We ran r2SCAN+SOC on Mg2ScCu [I4/mmm] and found that its density of states within about 0.2 eV of the Fermi level is 0.668 states/eV per atom.